r²SCAN predicts that BeZnGe$_{2}$As$_{4}$ (space group I$\bar{4}$2m) has a net magnetization of 0.00 Bohr magnetons per atom.